LaNi2In in R-3m | SevenNet-l3i5 (machine-learned potential) | elastic Debye temperature: 232.9 K